Simulation summary

Formula	Symmetry	Method	Shear modulus (VRH average) [GPa]	Modulus of elasticity (Hill average) [GPa]	Elastic stiffness coefficient c11 [GPa]	Elastic stiffness coefficient c12 [GPa]	Elastic stiffness coefficient c13 [GPa]	Elastic stiffness coefficient c33 [GPa]
La5Sn3	P6_3/mcm	PET-OMat-S (machine-learned potential)	22.55	57.41	83.76	33.25	27.67	49.70
Zn2PBr	P3m1	DFT-LDA	15.74	42.42	100.2	57.86	16.60	63.75